Computed values

Within DFT-r2SCAN, Sr2P2O7 (C2/m, no. 12) (remark: elastically unstable) is found to have an elastic modulus c11 of 173 GPa, an elastic modulus c12 of 45.5 GPa, an elastic modulus c13 of 57.6 GPa, an elastic modulus c22 of 123 GPa, an elastic modulus c23 of 72.0 GPa and an elastic modulus c33 of 107 GPa.

Within r2SCAN+rVV10, C12H10ClIN2 (P-1) is found to have a conduction-band density-of-states effective mass of 8.1 m_0, an effective density of states at the conduction band edge at 300 K of 5.8e+20 cm^-3, a splitting between the lowest and second-lowest conduction bands of 0.08 eV, a DOS effective mass m*_DOS (holes) of 17 m_0, an effective density of states in the valence band at 300 K of 1.8e+21 cm^-3 and an E(VB) − E(VB−1) of 0.06 eV.

Mg5Pd2ZnIn2 (P4/mbm, no. 127) was studied in DFT-r2SCAN, where its imaginary dielectric function ε_2 (interband only) at 3 eV equals 5.7 and its imaginary dielectric function ε_2 (interband only) at 5 eV equals 2.8.

Within DFT-r2SCAN, Ba2CaZn (P4/mmm, no. 123) is found to have a local magnetic moment on Zn of 0.04 μB.

ThOs2Si2 (I4/mmm, no. 139) was studied in DFT-r2SCAN, where its 3p orbital population per Si atom (occupied states) equals 2.7 and its centre of gravity of the occupied Si 3p states with respect to the Fermi energy equals -4.00 eV.

Within DFT-r2SCAN, Sr2YF8 (P-1, no. 2) is found to have a G-modulus of 29.0 GPa, a Young's modulus (Y) of 74.6 GPa, a Poisson's ratio (μ) of 0.29, a D_calc of 4.57 g/cm^3, a hydrostatic bulk modulus of 48.0 GPa and an A^U of 3.2.

Within DFT-r2SCAN, Hf2V3Ru (R-3m, no. 166) is found to have a real part of the dielectric constant at a wavelength of 633 nm of -11 and an imaginary permittivity ε″ at 633 nm of 40.

Bi2Cu2ZrO4Se2 (I4/mmm, no. 139) was studied in DFT-r2SCAN, where its bulk modulus divided by modulus of rigidity equals 2.19, its longitudinal sound velocity equals 4.68 km/s, its shear wave velocity equals 2.49 km/s, its Debye-averaged speed of sound equals 2.78 km/s, its characteristic Debye temperature Θ equals 333 K and its κ_min equals 0.87 W/(m·K).

V3W4Cr (P4/mmm, no. 123) was studied in DFT-r2SCAN, where its imaginary dielectric function ε_2 (interband only) at 3 eV equals 21 and its imaginary dielectric function ε_2 (interband only) at 5 eV equals 24.

Sc2MnPtC (P4/mmm, no. 123) was studied in DFT-r2SCAN, where its average Bader charge of Sc equals 1.68 e, its average Bader charge of Mn equals 0.65 e, its average Bader charge of Pt equals -2.04 e and its average Bader charge of C equals -1.98 e.

Within DFT-r2SCAN, Ti4NiZn (P4/mmm) is found to have a 3d orbital population per Ti atom (occupied states) of 3.0, a centre of gravity of the occupied Ti 3d states with respect to the Fermi energy of -1.53 eV, a 3d orbital population per Ni atom (occupied states) of 8.8, a centre of gravity of the occupied Ni 3d states with respect to the Fermi energy of -2.52 eV, a 3d orbital population per Zn atom (occupied states) of 9.9 and a centre of gravity of the occupied Zn 3d states with respect to the Fermi energy of -7.36 eV.

Within DFT-r2SCAN, TaNi12Ga3 (P4/mmm) is found to have a total magnetic moment per atom of 0.1 μB/atom.

Within DFT-r2SCAN, MgGa2Al (P4/mmm, no. 123) is found to have an unscreened Drude plasma frequency ħω_p of 10.81 eV, a minimum Drude plasma frequency over polarization directions of 10.35 eV, a lowest-energy plasmon of 14.01 eV, a Q_LSP (−ε′/ε″) at 633 nm of 1.4, a solar absorptance of an opaque sample of 13 % and a visible light transmittance of a 10 nm film of 9 %.

SbSeF (P3m1, no. 156) was studied in r2SCAN+rVV10 shifted to the HSE06 gap, where its computed E_onset − E_g equals 0.09 eV, its energy at which direct absorption first reaches 10 per micrometre equals 2.70 eV, its 589 nm absorption coefficient due to k-conserving transitions equals 2.6 per μm and its theoretical maximum power conversion efficiency of a 0.5 μm thick solar cell from direct absorption equals 27.8 %.

Cs2Zn5(HPO4)6·4H2O (P-1) was studied in r2SCAN+rVV10, where its conduction-band effective mass at 11° from [101] equals 0.49 m_0, its effective electron mass at 20° to the a direction equals 0.52 m_0 and its conduction-band effective mass 12° off the ac-plane normal equals 0.54 m_0.

Within DFT-r2SCAN, TiAgZn4 (P6/mmm) is found to have a net magnetization of 0.052 T and a spin polarisation P(E_F) of 4 %.

Ag2CrCl6 (P-1, no. 2) was studied in DFT-HSE06, where its computed bandgap equals 0.1 eV.

MoO2F2 (Pmc2_1, no. 26) was studied in r2SCAN+rVV10, where its electron effective mass equals 1.30 m_0.

Within r2SCAN+rVV10, Fr6SnBr8 (R-3) is found to have a minimum Sn–Br interatomic distance of 3.00 Å and a minimum Fr–Br interatomic distance of 3.64 Å.

Within DFT-r2SCAN, Y3PtSi3 (Imm2, no. 44) is found to have a ρλ product along the least favorable axis of 46.5 ×10⁻¹⁶ Ω m² and a spin polarization P of the electric current of 12 %.

AgMnO3 (Cmmm) was studied in r2SCAN+U, where its real part of the dielectric constant at a wavelength of 633 nm equals 6.7 and its imaginary permittivity ε″ at 633 nm equals 9.1.

Within DFT-r2SCAN, Pt2Ag5Au5 (C2/m, no. 12) is found to have an unscreened Drude plasma frequency ħω_p of 5.98 eV, a minimum Drude plasma frequency over polarization directions of 5.42 eV, a Q_LSP (−ε′/ε″) at 633 nm of 0.72, a solar absorptance of an opaque sample of 30 %, a visible light transmittance of a 10 nm film of 33 % and a hyperbolic bandwidth of 0.00 eV.

Within DFT-r2SCAN, ZnBeS2 (I-42d, no. 122) is found to have an EFG V_zz (Zn) of 1.37 ×10²¹ V/m², an EFG asymmetry parameter η at the Zn site of 0.00, a modulus of the zinc nuclear quadrupole coupling e²Qq/h of 4.03 MHz, a max. NQR freq. (Zn) of 1.21 MHz, an EFG V_zz (Be) of -0.04 ×10²¹ V/m² and an EFG asymmetry parameter η at the Be site of 0.00.

YIn2GaS6 (C2/c, no. 15) was studied in r2SCAN+rVV10, where its 4d orbital population per Y atom (occupied states) equals 1.6, its 5s orbital population per In atom (occupied states) equals 0.9, its centre of gravity of the occupied In 5s states with respect to the top of the valence band equals -6.03 eV, its 5p orbital population per In atom (occupied states) equals 1.5, its 4s orbital population per Ga atom (occupied states) equals 0.9 and its centre of gravity of the occupied Ga 4s states with respect to the top of the valence band equals -7.57 eV.

Within r2SCAN+U+rVV10, Fe2NbBr8 (C2/m, no. 12) is found to have an E_hull of 126 meV/atom and a D_calc of 4.29 g/cm^3.

Hf4Te5S (C2/m, no. 12) was studied in r2SCAN+rVV10, where its 450 nm reflectance equals 40 %, its 550 nm reflectance equals 52 %, its 633 nm reflectance equals 53 % and its 650 nm reflectance equals 52 %.

Mg5Ag4Zn2 (P-1) was studied in DFT-r2SCAN, where its abs. cross section per particle volume (small sphere in water, 400–700 nm) equals 9.4 μm²/μm³ and its abs. cross section per particle volume (small sphere in water, 700–1350 nm) equals 4.2 μm²/μm³.

Within r2SCAN shifted to the HSE06 gap, LiCe2CuO2Te2 (P-4m2) is found to have a refractive index n (λ → ∞) of 2.43, a high-frequency dielectric constant of 5.91, a real refractive index (589 nm) of 2.55, a birefringence in the long-wavelength limit of 0.037, a birefringence at a wavelength of 589 nm of 0.043 and an energy at which direct absorption first reaches 1 per micrometre of 2.77 eV.

Within r2SCAN+rVV10, Y3InS (Cmcm) is found to have a total magnetic moment per atom of 0.0 μB/atom.

K2FePu3O12 (C2/m, no. 12) was studied in r2SCAN+U, where its total magnetic moment per atom equals 0.6 μB/atom.

Within r2SCAN+rVV10, TeSe2 (P2) is found to have an electron effective mass of 0.20 m_0.

Ba7Sc7F34 (C2/m, no. 12) was studied in DFT-r2SCAN, where its effective density of states in the valence band at 300 K equals 7.5e+20 cm^-3.